DFT results

## AgBC4P3N in #160
r2SCAN results
remark: doubtful
mean electron effective mass: 1.92 electron masses

## Y3Au2Ga in P4/mmm, +0.75% uniaxial strain along [100]
PBEsol results
volume: 22 Å³ per atom

## W5Pt in #65
r2SCAN results
density of states within about 0.2 eV of the Fermi level: 0.846 states/eV per atom
shear modulus (Hill average): 89.55 GPa
Young's modulus (Hill average): 245.2 GPa
Poisson's ratio (Hill average): 0.369
longitudinal speed of sound in a polycrystal: 4.704 km/s
transverse speed of sound in a polycrystal: 2.144 km/s

## Cs3CuF6 in #2, under an applied pressure of 4 GPa
HSE12 results
net magnetic moment: 0.2 μB per atom

## Ti3Mn2Fe in #123, (001) biaxial strain, ε∥ = +3%, ε⊥ = 0
LDA results
net magnetic moment: 0.1 μB per atom

## Ge2Si in #156
HSE06 results
calculated band gap: 1.1 eV

## LaB2C2 in #127
MS-B86bl results
formation energy: -0.5 eV per atom

## In2Ga2AsSb3 in #156
PBEsol results
lowest optical phonon at the zone centre (negative if imaginary): 26.91 cm⁻¹

## Mg3Pt2Au in #123
HSE06 results
density of states within about 0.2 eV of the Fermi level: 0.210 states/eV per atom

## ZrVW2 in P4/mmm
PBEsol results
lowest optical phonon at the zone centre (negative if imaginary): 91.24 cm⁻¹
resistivity from phonons at 300 K (in the basal plane): 19.43 μΩ cm
resistivity from phonons at 300 K (along c): 30.57 μΩ cm
electron-phonon coupling constant λ: 0.963
electrons' mean free path at 300 K: 3.048 nm

## Sc2HfAu2 in P-3m1
PET-MAD-S 1.6 (machine-learned potential) results
formation energy: -0.5 eV per atom

## Mg2Pd3Zn in P4/mmm
r2SCAN+rVV10 results
formation energy: -0.7 eV per atom

## ordered Ta0.2Nb0.8N in #187
HSE06 results
lowest optical phonon at the zone centre (negative if imaginary): 105.6 cm⁻¹

## B2PAs in #115
LDA results
lowest optical phonon at the zone centre (negative if imaginary): 250.4 cm⁻¹

## TiV3 in #123
PBEsol results
remark: without LO-TO splitting
highest zone-center phonon frequency: 263 cm⁻¹

## NaTaF6 (sodium hexafluorotantalate) in #132
PBEsol results
remark: doubtful
mean electron effective mass: 6.36 electron masses